Compound; Space group; Functional; Computed smallest direct gap [eV]
perovskite ZnGeO₃; No. 62; r²SCAN; 2.674